Compound & Symmetry & Theory & Energy of formation [eV/atom] \\
\hline
tetragonal BeTl$_3$Cl$_5$ & I4/mcm, No. 140 & r²SCAN+rVV10 & -1.42 \\